Calculated properties

With HSE06 on r2SCAN+rVV10 geometries, we obtain for a bilayer of ZrSSe (Se-Zr-S from the bottom) on ZrSSe (S-Zr-Se from the bottom) in AbC AcB stacking (stacking notation starts at the bottom, capitals mark anions) (remark: not checked against measurements) a calculated band gap of 1.40 eV.
Calculations on atomic N adsorbed on GaN(0001), with three Cl for every four top Ga atoms (θ = 0.95 nm⁻²) with HSE06-D3//r2SCAN+rVV10 (remark: not checked against measurements; the slab has an unscreened polarization field; at best metastable, as a reacted form is lower in r2SCAN+rVV10; a bond of the surface opens) yield an adsorption energy (negative if bound) of -1.72 eV and an adsorption energy (against half a free N2 molecule) of 3.18 eV.
With rev-vdW-DF2, we obtain for Al(CH2CHCH2)(ads) → Al(ads) + CH2CHCH2(ads) on Ni2Al3(10-11), Al termination (remark: this method missed its lab check) an activation barrier from the adsorbed reactant of 0.61 eV.
With LAK on r2SCAN geometries, we obtain for an O atom (bonded to 3 In and 1 Zn; 3.00 Å from the defect) at an O vacancy with one H 3.4 Å away (charge -1; as H on metal; the missing O was bonded to 3 In and 1 Zn; the metals nearest to the vacant site are Zn at 1.6 Å, In at 1.9 Å, In at 1.9 Å, In at 2.8 Å and In at 3.4 Å) in amorphous In-Zn oxide (In:Zn = 1:1) (remark: such values missed their lab check; a learned potential made the glass; it may ionize in a larger cell; metals trap two of the electrons, and in HSE06 such forms are almost never as stable as charge +1) a quadrupole coupling C_Q of ¹⁷O of -1.16 MHz.
With rev-vdW-DF2, we obtain for W_2 on Ge(100)-(2×1) fully terminated by H at one H per dimer atom (most stable structure found, including reactions with the surface) (remark: the same calculation in r2SCAN+rVV10 missed its lab check; an atom lies within the surface; includes the cost of raising sunken adatoms to the surface; it reacts with the surface, and a lower structure may well be missing) a binding energy per atom against isolated adatoms (positive if bound) of 0.41 eV.
Calculations on heavily Se-doped GaAlAs2 (P-4m2) with 1.56% substitution on the As sublattice (3.4×10²⁰ cm⁻³) (ordered-alloy model without spin-orbit coupling, periodic arrangement of neutral dopant atoms, undoped bulk r2SCAN cell dimensions) with TASK on r2SCAN geometries (remark: the same calculation in HSE06 missed its lab check; the sampled k-points may miss some valleys) yield a Fermi level above the valence band edge of 2.334 eV, an optical effective mass of the electrons of 0.282 m_e and a unscreened plasma energy of 1.29 eV.
With LDA on r2SCAN+rVV10 geometries, we obtain for a (001)-oriented ferroelectric Hf0.5Zr0.5O2 film (Pca2_1) sandwiched between short-circuited ZrN(001) electrodes (ordered alloy, 8 cation layers thick, ZrN (NaCl structure) strained to the film's in-plane lattice, single-domain state, abrupt interfaces, polarization zero at cubic fluorite) (remark: the same calculation in r2SCAN+rVV10 missed its lab check; includes any change in the interface's bonding) a change in the electron barrier on polarization switching (pointing away from the electrode minus toward it) of 0.03 eV.
With HSE06, we obtain for a V_N–Cl pair near the Al2SiO5/GaN(0001) heterointerface (interface 1 (Al2SiO5 on Ga-polar GaN(0001)), 1.5 Å into the GaN) (remark: one site in one model; not checked against measurements) a binding energy (positive if bound) relative to a free Cl atom (Fermi level at the CBM of GaN) of 0.60 eV.
Calculations on the gas-phase reaction Mo(CH2CHCH2)4 → Mo(CH2CHCH2)3 + CH2CHCH2 with a collision-limit estimate on CCSD(T)//PBE0-D3(BJ) with Lindemann falloff (remark: not checked against measurements; the program warned about an electronic state) yield a log10 of an upper bound on the rate constant in s⁻¹ (300 °C, in 100 Pa of N2) of 1.3.
With optB88-vdW//rev-vdW-DF2, we obtain for CO-precovered Mo(110) (7.1 CO per nm²) with adsorbed N2H4 (simulation cell of 1.12 nm² in the surface plane) (remark: the same calculation in rev-vdW-DF2 missed its lab check on clean surfaces) an adsorption energy (negative if bound) of -2.34 eV and a change in adsorption energy from the clean surface (positive if weaker) of -0.63 eV.
Calculations on Ag replacing Hf in ZrHfO4 (space group P-1, triclinic) (atomically ordered alloy) with r2SCAN yield a Bader charge of the Ag atom (defect charge +1) of 1.23 e, a Bader charge of the Ag atom (defect charge -1) of 1.24 e, a Bader charge of the Ag atom (defect charge -2) of 1.04 e and a Bader charge of the Ag atom (defect charge -3) of 0.70 e.
Calculations on CoSi (space group P213, cubic) (B20 structure, relaxed tension in the [100] direction) with r2SCAN yield a transverse strain (perpendicular to the load and to [010], at 1% tensile strain) of -0.3 %, a transverse strain (perpendicular to the load and to [010], at 2.5% tensile strain) of -0.7 %, a transverse strain (perpendicular to the load and to [010], at 5% tensile strain) of -1.2 %, a transverse strain (perpendicular to the load and to [010], at 7.5% tensile strain) of -1.7 %, a transverse strain (perpendicular to the load and to [010], at 10% tensile strain) of -2.2 % and a transverse strain (perpendicular to the load and to [010], at 12.5% tensile strain) of -2.6 %.
Calculations on ZrO2:(Ba,Nb) in the polar Pca2₁ phase, on 6.25% and 12.5% of cation sites respectively (mechanically free, single Zr26Nb4Ba2O64 SQS, monodomain, long axis as 1, polarization as 3, sign of P taken from the fluorite reference) with HSE06 (remark: not checked against measurements) yield an elastic constant C44 of 79 GPa, an elastic constant C55 of 53 GPa and an elastic constant C66 of 90 GPa.
With HSE06, we obtain for a defect pair of N replacing O and the Li interstitial in low quartz (SiO2) (charge -1, spin 1/2, about C1 symmetry, nucleus: O with 2 Si at 1.60 to 1.74 Å and 1 Li at 1.85 Å, 1.74 Å from the atom with the most spin) (remark: this charge is never the stable one) an isotropic ¹⁷O hyperfine coupling a of -174 MHz, an axial ¹⁷O hyperfine coupling b (A∥ = a + 2b) of -13.7 MHz, a quadrupole coupling eQVzz/h of ¹⁷O of -4.81 MHz, a field-gradient asymmetry η of 0.45, a net spin on the atom (in its Voronoi cell) of 0.119 electrons and a net s spin on the atom (in its PAW sphere) of 0.018 electrons.
Calculations on the reaction Rh(CH2CHCHCH2)(Cp)* + O* → Rh(cyclo[CCHCHCHCH])(CH2CHCHCH2)* + OH* on Rh(100) with optB88-vdW//rev-vdW-DF2 (remark: the same calculation in rev-vdW-DF2 missed its lab check; an adsorbate's ring lies on the surface, and has nearly left its metal; a lower path, on which other bonds change too, may exist) yield an activation barrier from the separately adsorbed reactants of 1.71 eV.
Calculations on Si-substituted AlAs (F-43m, As-site dopant fraction 6.25%, dopant concentration 1.4×10²¹ cm⁻³) (periodic charge-neutral doping, pristine r2SCAN lattice constants, SOC not included) with TASK on r2SCAN geometries (remark: not checked against measurements) yield a number of free holes per dopant of 1.